Calculated properties

amorphous SiO2 slab with an areal density of 4.1 OH per nm², etch step (*O)2SiF2 + HF(g) → (*O)SiF3 + *OH (HF breaking the Si-O back bond, with a neighbouring group of the surface as the proton's relay; once the site has reacted with 1 HF), initial first coordination shell of one Si: F at 1.57, 1.58 Å and O at 1.59, 1.61 Å, in-plane cell area 1.45 nm² by transition-state theory on HSE06-D3(BJ)//r²SCAN+rVV10 (remark: r2SCAN+rVV10 missed its lab check on barriers; a lower path may exist; one patch of a glass that a learned potential made; one site of one small amorphous model; the surface is metastable, as it has a lower form) => log10 of the rate per vacant site in s⁻¹ for barrier crossing from the gas phase, 1 Torr and 25 °C -22.7, log10 of the rate per vacant site in s⁻¹ for barrier crossing from the gas phase, 1 Torr and 250 °C -11.8, log10 of the rate per vacant site in s⁻¹ for barrier crossing from the gas phase, 1 Torr and 600 °C -5.9, base-10 logarithm of the forward rate constant in s⁻¹ at 25 °C, with the adsorbed state as the initial state -22.1, base-10 logarithm of the forward rate constant in s⁻¹ at 250 °C, with the adsorbed state as the initial state -7.1, base-10 logarithm of the forward rate constant in s⁻¹ at 600 °C, with the adsorbed state as the initial state 0.8
In-Ga-Zn oxide (amorphous, 2:1:1 metal atomic ratio), In atom (bonded to 6 O at 2.13 to 2.47 Å), non-defective cell, melt-quench realization 7 by HSE06 on r²SCAN geometries (remark: such values missed their lab check, which had only other elements; a learned potential made the glass) => ¹¹⁵In C_Q -187 MHz